Calculated properties

Task: estimate the GGA-PBEsol result for FeCo2 in C2/m, No. 12.
Answer: average volume per atom 10.7 Å³/atom

Task: estimate the GGA-PBEsol result for Ni4TiGeO8 in F-43m, No. 216 (+2.25% biaxial (111) strain at constant perpendicular cell length).
Answer: magnetic moment per atom 0.57 μ_B/atom

Q: What does rVV10 give for VMoBr6 in P-31m?
A: The average DOS within approximately ±0.2 eV of the Fermi level is 0.559 states/eV per atom, the spin polarization P close to the Fermi level is 72.57 % and the largest atomic spin magnetic moment is 1.670 μB.

Q: What does PET-OMat-S (machine-learned potential) give for AgSbSe2 in P4/mmm (+0.75% uniaxial strain along [110])?
A: The ΔE vs. the undeformed cell is 0.310 meV per atom and the uniaxial tensile stress (negative in compression) is 0.568 GPa.

Task: estimate the r²SCAN result for ordered GeS0.5Se1.5 in C2, No. 5.
Answer: lowest Γ-point phonon frequency excluding acoustic modes (imaginary reported as negative) 57.89 cm^-1, average electronic part of the relative permittivity 6.217 and isotropically averaged refractive index n(λ → ∞) 2.493

Q: What does GGA-PBE give for tetragonal BeSO4 (at 6 GPa) (remark: without LO-TO splitting)?
A: The highest phonon wavenumber at q = 0 (without LO–TO splitting) is 1085 cm^-1.

Task: estimate the GGA-PBE result for Li8SiGeO8 in Amm2 (+1.6% uniaxial strain along [010], other dimensions held).
Answer: calculated lowest direct bandgap 4.503 eV

Task: estimate the MACE-MPA-0 (machine-learned potential) result for ordered AlP0.5As0.5 in R3m, No. 160 (-0.75% (0001) biaxial strain).
Answer: ΔE vs. the undeformed cell 1.378 meV per atom and half-trace of the in-plane stress tensor (compression negative) -1.350 GPa